GaAs:Hf (F-43m, [Hf] = 1.4×10²¹ cm⁻³, 6.25% of the Ga sublattice), periodically repeated neutral dopants, lattice constants fixed at the undoped r2SCAN values, no SOC / LAK on r²SCAN geometries (remark: not checked against measurements) / computed mean position of the majority-spin Hf d level in the band gap with respect to the valence band top: 1.66 eV / computed minimum energy of the spin-majority Hf d level in the band gap, measured from the valence band maximum: 1.40 eV / computed maximum energy of the majority-spin Hf d-derived gap states above the VBM: 1.83 eV / occupancy of the majority-spin Hf d-like gap state: 49 % / localization on Hf of the majority-spin Hf d level in the gap: 63 %